{"formula": "PdTaNbS₆", "sg": "No. 8", "case": "neutral interstitial Nb (Nbᵢ), 27-atom supercell, referenced to the pure elements", "xc": "PET-OMAD-S (machine-learned potential)", "remark": "doubtful: it includes the strain energy of another functional's geometry", "E_form [eV]": -1.0}
{"formula": "ZnCd3Se4", "sg": "P-43m", "case": "neutral H interstitial, 32-atom cell, from the pure elements", "xc": "revPBE", "remark": "doubtful: it includes the strain energy of another functional's geometry", "E_form [eV]": 2.2}
{"formula": "four-layer hexagonal BaRuO₃", "case": "neutral vacancy on the Ba sublattice (VBa) (site 2 of 2), 40-atom supercell, referenced to the pure elements", "xc": "DFT (PBEsol)", "remark": "doubtful", "E_form [eV]": 5.7}
{"formula": "La₃LuO₆", "sg": "No. 8", "case": "neutral interstitial Lu (Luᵢ), 30-atom supercell, referenced to the pure elements", "xc": "PBE+D3(BJ)", "remark": "doubtful: it includes the strain energy of another functional's geometry", "E_form [eV]": 5.2}
{"formula": "MgSiN₂", "sg": "No. 156", "case": "neutral vacancy on the Mg sublattice (VMg), 36-atom supercell, referenced to the pure elements", "xc": "SevenNet-0 (machine-learned potential)", "E_form [eV]": 5.2}
{"formula": "W₂As₃", "sg": "No. 12", "case": "neutral As antisite on the W site (AsW) (6-fold site), 30-atom supercell, As-rich conditions", "xc": "MACE-MPA-0 (machine-learned potential)", "E_form [eV]": 1.9}
{"formula": "SiO2", "sg": "C2", "case": "neutral Si vacancy (site 1 of 3), 24-atom cell, O-rich", "xc": "DFT (PBEsol)", "E_form [eV]": 5.9}
{"formula": "rocksalt MgSe", "sg": "No. 225", "case": "neutral vacancy on the Se sublattice (VSe), 54-atom supercell, Se-rich conditions", "xc": "DFT (LDA)", "remark": "doubtful: it includes the strain energy of another functional's geometry", "E_form [eV]": 4.3}
{"formula": "ordered MoS₀.₅Te₁.₅", "sg": "No. 156", "case": "neutral vacancy on the Te sublattice (VTe) (site 1 of 3), 24-atom supercell, referenced to the pure elements", "xc": "rVV10", "E_form [eV]": 2.2}
{"formula": "Si₂CGe", "sg": "No. 156", "case": "neutral Ge antisite on the C site (GeC), 36-atom supercell, referenced to the pure elements", "xc": "DFT (PBEsol)", "E_form [eV]": -0.6}
{"formula": "ordered In₀.₅Ga₀.₅Se", "sg": "No. 160", "case": "neutral interstitial H atom (Hᵢ), 28-atom supercell, referenced to the pure elements", "xc": "PBE+D3", "remark": "doubtful: it includes the strain energy of another functional's geometry", "E_form [eV]": 1.4}
{"formula": "In₄TeSe₂S", "sg": "No. 156", "case": "neutral vacancy on the Se sublattice (VSe) (site 1 of 2), 32-atom supercell, referenced to the pure elements", "xc": "MACE-MPA-0 (machine-learned potential)", "remark": "doubtful: it includes the strain energy of another functional's geometry", "E_form [eV]": 2.1}